DFT-r2SCAN gives Zr$_2$Rh$_4$AlPb in R-3m a formation energy of -0.82 eV per atom.

In the lab, CaCO3 (R-3c) shows a formation enthalpy of -1206.9 kJ/mol (298 K). MACE-MPA-0 (machine-learned potential) gives CaCO$_3$ in P321 a formation energy of -2.45 eV per atom.

DFT-r2SCAN gives a sheet of As$_2$O$_3$ (remark: doubtful: it includes the strain energy of another functional's geometry) a formation energy of -1.29 eV per atom.

DFT-PBE predicts that Zr$_5$Nb in Pmmm has a formation energy of 0.11 eV per atom.

revPBE+D3(BJ) gives CdZn$_4$SSe$_4$ in R3m (remark: doubtful: it includes the strain energy of another functional's geometry) a formation energy of -0.61 eV per atom.

MACE-MPA-0 (machine-learned potential) predicts that SnSi$_5$C$_6$ in P3m1 has a formation energy of -0.03 eV per atom.

Experimentally, Nb2O5 (phase not stated) has a formation enthalpy of -454 kcal/mol (298 K). DFT-PBE gives Nb$_2$O$_5$ in C2/m a formation energy of -2.60 eV per atom.

r²SCAN+rVV10 predicts that In$_4$P$_3$As in Amm2 has a formation energy of -0.35 eV per atom.

PW91 predicts that HfMoCN in R3m (remark: doubtful: it includes the strain energy of another functional's geometry) has a formation energy of -0.79 eV per atom.

DFT-r2SCAN gives Ag$_5$PdSn$_2$ in Pmm2 a formation energy of -0.07 eV per atom.

DFT-PBEsol gives Co$_2$Ni$_5$ in Immm a formation energy of 0.00 eV per atom.

PBE+U gives Sr2ScVO5 in Ima2 a formation energy of -3.20 eV per atom.

DFT (LDA) predicts that W$_2$SSe$_3$ in P-3m1 (P-3m1 configuration, 20% heteroatomic pairs) (remark: doubtful: it includes the strain energy of another functional's geometry) has a formation energy of -0.65 eV per atom.

DFT-PBEsol gives SnZrO$_3$ in Pm-3m (initial space group: Pm-3m) a formation energy of -2.39 eV per atom.

MACE-MPA-0 (machine-learned potential) predicts that CoIr$_3$Si$_4$ in Pm has a formation energy of -0.66 eV per atom.

DFT-r2SCAN gives TaVC$_2$ in P3m1 (remark: doubtful) a formation energy of -0.16 eV per atom.

TPSS predicts that CsPbF$_2$I in Pmmm (remark: doubtful: it includes the strain energy of another functional's geometry) has a formation energy of -2.05 eV per atom.

DFT-PBEsol predicts that GeCd2Zn5O8 in P3m1 has a formation energy of -1.21 eV per atom.

SevenNet-0 (machine-learned potential) predicts that YScTe2 in R-3m has a formation energy of -1.28 eV per atom.

PET-OMat-S (machine-learned potential) gives a sheet of TaS2 a formation energy of -1.06 eV per atom.

DFT-PBEsol predicts that In$_3$GaAl$_3$P$_7$ in R3m has a formation energy of -0.36 eV per atom.

DFT-PBE predicts that alpha-CsPbCl$_3$ (remark: doubtful: it includes the strain energy of another functional's geometry) has a formation energy of -1.56 eV per atom.

WC predicts that Pd$_2$Ni$_3$ in C2/m (ferromagnetic) has a formation energy of 0.05 eV per atom.

DFT-PBEsol gives Pb$_2$RuNbO$_6$ in I4/m a formation energy of -1.68 eV per atom.